DFT results

In2SnGeSe4 [P2/m]
functional: WC
density of states within about 0.2 eV of the Fermi level: 0.445 states/eV per atom

Ag, +1.5% biaxial strain in the (111) plane
functional: PBEsol
density of states within about 0.2 eV of the Fermi level: 0.265 states/eV per atom
mean Fermi velocity: 14.12 10⁵ m/s

SnBePSb [Cc, #9], on the lattice of BeSnPAs
functional: PBEsol
density of states within about 0.2 eV of the Fermi level: 0.041 states/eV per atom
shear modulus (Hill average): 41.58 GPa
Young's modulus (Hill average): 109.5 GPa
Poisson's ratio (Hill average): 0.316
longitudinal speed of sound in a polycrystal: 5.240 km/s
transverse speed of sound in a polycrystal: 2.716 km/s

AlPtTi [P6_3/mmc, #194]
functional: r2SCAN
density of states within about 0.2 eV of the Fermi level: 0.647 states/eV per atom

Ba3Au2P4 [C2/m]
functional: PBEsol
remark: doubtful
density of states within about 0.2 eV of the Fermi level: 0.353 states/eV per atom

LuNiSi [I41md], on the lattice of CeNiSi
functional: r2SCAN
density of states within about 0.2 eV of the Fermi level: 0.601 states/eV per atom
shear modulus (Hill average): 45.12 GPa
Young's modulus (Hill average): 114.5 GPa
elastic constant C11: 140.9 GPa
elastic constant C12: 37.42 GPa
elastic constant C13: 58.77 GPa

VTi2SSe5 [P3m1, #156], on the lattice of Hf2VSSe5
functional: TM
density of states within about 0.2 eV of the Fermi level: 0.404 states/eV per atom
spin polarisation near the Fermi level: 57.41 %
largest spin moment on one atom: 1.338 μB

FeRhCu [P4/nmm], on the lattice of FeRhPd
functional: SCAN+rVV10
density of states within about 0.2 eV of the Fermi level: 0.949 states/eV per atom
spin polarisation near the Fermi level: -22.76 %
largest spin moment on one atom: 3.135 μB